Formula  Symmetry  System  Method  Crystallographic density Dx [g/cm^3]  DOS at EF [per eV per atom]  experimental value
bismuth antimonide  Cmc2₁, orthorhombic  nonmagnetic calculation  r2SCAN+D4  8.10  0.10  BiSb (R-3m): density = 8.392 g/cm³ (284.15 K, specific gravity of Bi-Sb alloy)